First-principles data

Compound, Symmetry, Theory, Result
NaCu3HfSe4, "P-43m, cubic", HSE06, magnetization M 0.0 μB/atom
NiPd2Zn, P4/mmm, r2SCAN, E_f -0.3 eV atom⁻¹
PaRe, "Cmcm, orthorhombic", r2SCAN, ρ_calc 16.43 g/cm³; ΔE vs. competing phases 153 meV/atom; cohesive energy 6.96 eV atom⁻¹; density of states at the Fermi level 0.68 per eV per atom
Lu12Ni4PdSn, Immm, r2SCAN, volume 23 Å3/atom